{"compound": "precursor complex in the gas-phase ligand metathesis of GeCl4 with Al(C2H5)3 giving GeCl3CH2CH3 and Al(C2H5)2Cl", "system": "calculated as a singlet", "method": "ωB97X-D3(BJ)", "Al-Cl distance (bond that the reaction forms) [Å]": 2.71, "Al-Cl Mayer bond order (bond that the reaction forms)": 0.21}
{"compound": "metathesis reaction AlCl3 + AlI3 → AlCl2I + AlClI2 in the gas phase", "method": "ωB97X-D3(BJ)", "Al-Cl distance (reacting bond in the first reactant) [Å]": 2.07, "Al-Cl Mayer bond order (reacting bond in the first reactant)": 1.27, "Hirshfeld charge on the Al in the first reactant [e]": 0.54, "Al-I distance (reacting bond in the second reactant) [Å]": 2.43, "Al-I Mayer bond order (reacting bond in the second reactant)": 1.29, "Hirshfeld charge on the Al in the second reactant [e]": 0.35}
{"compound": "gaseous AlCl2(NHtBu)", "system": "name: (tert-butylamido)dichloroaluminium", "method": "ωB97X-D3(BJ)", "Al-Cl distance (center to ligand) [Å]": 2.088, "Al-N distance [Å]": 1.750, "Cl-Al-Cl angle [degrees]": 117, "smallest Cl-Al-N angle [degrees]": 116, "largest Cl-Al-N angle [degrees]": 127}
{"compound": "Al(CH3)2Cl + HCOOH → Al(HCOO)(CH3)2 + HCl protolysis transition state in the gas phase", "system": "singlet-state reaction", "method": "ωB97X-D3(BJ)", "Al-Cl distance (breaking bond) [Å]": 2.84, "Al-Cl Mayer bond order (breaking bond)": 0.25, "H-O distance (breaking bond) [Å]": 1.81, "H-O Mayer bond order (breaking bond)": 0.03, "Al-O distance (forming bond) [Å]": 1.84, "Al-O Mayer bond order (forming bond)": 0.91}
{"compound": "post-reaction complex for the gas-phase ligand metathesis NbCl5 + AlI3 → NbCl4I + AlClI2", "system": "calculated as a singlet", "method": "ωB97X-D3(BJ)", "Al-Cl distance (bond that the reaction forms) [Å]": 2.23, "Al-Cl Mayer bond order (bond that the reaction forms)": 0.71}
{"compound": "VOCl3 + AlH3 → VH(O)Cl2 + AlH2Cl ligand-exchange transition state in the gas phase", "system": "singlet-state reaction", "method": "ωB97X-D3(BJ)", "Al-Cl distance (forming bond) [Å]": 3.03, "Al-Cl Mayer bond order (forming bond)": 0.12}
{"compound": "the product complex of the gas-phase ligand exchange NbCl5 + Al(N(CH3)2)3 → Nb(N(CH3)2)Cl4 + Al(N(CH3)2)2Cl", "system": "singlet", "method": "ωB97X-D3(BJ)", "Al-Cl distance (bond that the reaction forms) [Å]": 2.26, "Al-Cl Mayer bond order (bond that the reaction forms)": 0.65}
{"compound": "Al(CH3)2Cl + Si2H6 → AlH(CH3)2 + SiH3SiH2Cl ligand-exchange transition state in the gas phase", "system": "singlet-state reaction", "method": "ωB97X-D3(BJ)", "Al-Cl distance (breaking bond) [Å]": 2.29, "Al-Cl Mayer bond order (breaking bond)": 0.61, "Si-H distance (breaking bond) [Å]": 1.72, "Si-H Mayer bond order (breaking bond)": 0.44, "Al-H distance (forming bond) [Å]": 1.68, "Al-H Mayer bond order (forming bond)": 0.46}
{"compound": "MoO2Cl2 + AlH(CH3)2 → MoH(O)2Cl + Al(CH3)2Cl ligand-exchange transition state in the gas phase", "system": "singlet-state reaction", "method": "ωB97X-D3(BJ)", "Al-Cl distance (forming bond) [Å]": 3.75, "Al-Cl Mayer bond order (forming bond)": 0.00}
{"compound": "product complex of the gas-phase ligand exchange GeCl4 + Al(N(CH3)2)3 → GeCl3N(CH3)2 + Al(N(CH3)2)2Cl", "system": "calculated as a singlet", "method": "ωB97X-D3(BJ)", "Al-Cl distance (bond that the reaction forms) [Å]": 2.12, "Al-Cl Mayer bond order (bond that the reaction forms)": 1.17}
{"compound": "the gas-phase ligand exchange Al(C2H5)3 + SiH2Cl2 → Al(C2H5)2Cl + SiH2ClCH2CH3", "method": "ωB97X-D3(BJ)", "Al-Cl distance (new bond in the first product) [Å]": 2.11, "Al-Cl Mayer bond order (new bond in the first product)": 1.14, "Hirshfeld charge on the Al in the first product [e]": 0.56, "Si-C distance (new bond in the second product) [Å]": 1.86, "Si-C Mayer bond order (new bond in the second product)": 1.08, "Hirshfeld charge on the Si in the second product [e]": 0.34}
{"compound": "post-reaction complex for the gas-phase ligand metathesis MoOCl4 + AlH3 → MoH(O)Cl3 + AlH2Cl", "system": "calculated as a singlet", "method": "ωB97X-V", "Al-Cl distance (bond that the reaction forms) [Å]": 2.09, "Al-Cl Mayer bond order (bond that the reaction forms)": 1.21}